First-principles data

[DFT-LDA] Sn2Si4C5Ge in Pmm2, at 10 GPa: density of electronic states g(E) within roughly 0.4 eV on either side of the Fermi level = 0.087 states/eV per atom
[HSE06 hybrid DFT] Zn3Hg2MgTe6 in Pmm2, orthorhombic, at 1 GPa: me* = 0.10 m0